Calculated properties

Ce-alloyed polar Pca2₁ Hf0.5Zr0.5O2 with Ce on 6.25% of cation sites, (111) film with ε_xx = ε_yy = -3% in the film plane, one Hf15Zr15Ce2O64 SQS supercell, all polar units switched together via the tetragonal phase
functional: r²SCAN
remark: not checked against measurements
ferroelectric switching barrier: 34.3 meV per formula unit
E_reversed − E_initial (dopants fixed in place): 12.7 meV per formula unit
spontaneous polarization P_s (half the switched charge along c): 54.8 μC/cm²

Σ5 (210)[001] symmetric tilt grain boundary in rock-salt HfN
functional: r²SCAN
remark: not checked against measurements
work of separation, W_sep: 2.78 J/m²

aqueous HI, singlet
functional: ωB97M-V/SMD//B3LYP-D4 with no outer waters
orbital energy of the HOMO: -10.072 eV
lowest virtual orbital energy ε_L (possibly a diffuse state): 0.874 eV
solvation energy from a continuum solvent model: -3.3 kJ/mol
total dipole moment: 0.76 D

Si(100)-(2×1):Cl with one Cl per dimer atom, reaction Cl* + Ge2H6 → H* + GeH2(GeH3)Cl, A = 1.18 nm², P = 10 Pa
functional: transition-state theory on ωB97M-V//r²SCAN+rVV10
remark: r2SCAN+rVV10 missed its lab check on sticking probabilities
common logarithm of the net per-site reaction rate in s⁻¹ at 150 °C, competition from other reactions ignored: -15.2
common logarithm of the net per-site reaction rate in s⁻¹ at 250 °C, competition from other reactions ignored: -12.3
common logarithm of the net per-site reaction rate in s⁻¹ at 350 °C, competition from other reactions ignored: -10.3
common logarithm of the net per-site reaction rate in s⁻¹ at 450 °C, competition from other reactions ignored: -8.8

the gas-phase dissociation Ni(vtms)(CO)2 → Ni(vtms)(CO) + CO, vtms: vinyltrimethylsilane
functional: ωB97M-V//ωB97X-D3(BJ)
remark: not checked against measurements
dissociation energy at 0 K: 1.45 eV

dissociation step *cyclo[C(CH2CH3)(SiCl)CHCHCHCH] → *C5H4Et + *SiCl on RuSi(110) (CsCl prototype, Ru/Si-terminated)
functional: RPBE//rev-vdW-DF2
activation barrier relative to the adsorbed reactant: 0.61 eV

CaTiO3 (perovskite, 8 f.u. cell, 3 Hf in place of Ti), single quasirandom supercell with P1 symmetry at zero stress, pseudocubic axes a, b, c from shortest to longest
functional: LDA
remark: not checked against measurements
lattice constant a: 3.826 Å
b-axis length: 3.839 Å
lattice parameter c: 3.841 Å
volume per formula unit: 56.39 Å^3
mean metal–anion–metal bridging angle between octahedra: 149.5 degrees
max(abs(α − 90°), abs(β − 90°), abs(γ − 90°)): 1.7 degrees

polar orthorhombic (Pca21) ZrO2 with Se on 1.56% of the anion sites, relaxed lattice, Zr32O63Se simulation cell
functional: LDA
remark: not checked against measurements
Hill average of the bulk modulus, K_H: 217 GPa
modulus of rigidity (Hill average): 104 GPa